crystal & case & functional & remark & Δ$_{r}$H(298 K) [kJ mol⁻¹] \\
\hline
gas-phase abstraction Ir(EtCp)(chd) + OH → Ir(cyclo[C(CH2CH2)CHCHCHCH])(chd) + H2O & chd: 1,3-cyclohexadiene & r2SCAN-D4//ωB97X-D3(BJ) & the same calculation in ωB97M-V missed its lab check on transition metals' reaction enthalpies & -76.6 \\